First-principles data

With HSE, we obtain for the phosphorus–vacancy complex (PIn–VIn) in zinc-blende indium monophosphide (charge 0, spin 1/2, about Cs symmetry, nucleus: In with 4 P at 2.51 to 2.73 Å, 6.27 Å from the atom with the most spin, mean of 2 alike) (remark: a lower, rearranged state exists; the isotropic part lacks core polarization) an indium-115 isotropic HFC constant of 51.0 MHz and a ¹¹⁵In anisotropic HF coupling A$_{aniso}$ (A∥ = A$_{iso}$ + 2A_aniso) of 3.50 MHz.